Q: What does MVS give for rhombohedral GeO3Sn (space group R-3)?
A: The lowest photon energy hν with α ≥ 10 μm⁻¹ is 3.610 eV, the R at 589 nm is 12.68 %, the refractive index at 589 nm is 2.106, the imaginary part of the refractive index at 589 nm is 0.000, the refractive index at 193 nm is 1.765 and the imaginary part of the refractive index at 193 nm is 0.742.

Task: estimate the B1WC result for HfS2Cl2 (space group C2/m).
Answer: lowest photon energy hν with α ≥ 10 μm⁻¹ 4.401 eV, R at 589 nm 15.45 %, refractive index at 589 nm 2.295, imaginary part of the refractive index at 589 nm 0.000, refractive index at 193 nm 2.770 and imaginary part of the refractive index at 193 nm 1.303

Task: estimate the HSE06 result for Cd2BiSbAs2O10 (space group P1).
Answer: lowest photon energy hν with α ≥ 10 μm⁻¹ 4.949 eV, R at 589 nm 11.28 %, refractive index at 589 nm 2.012, imaginary part of the refractive index at 589 nm 0.000, refractive index at 193 nm 2.242 and imaginary part of the refractive index at 193 nm 0.921

Task: estimate the evGW0@r²SCAN result for orthorhombic Ag2GeS4Sr (space group I222).
Answer: lowest photon energy hν with α ≥ 10 μm⁻¹ 3.446 eV, R at 589 nm 19.35 %, refractive index at 589 nm 2.570, imaginary part of the refractive index at 589 nm 0.009, refractive index at 193 nm 2.644 and imaginary part of the refractive index at 193 nm 1.449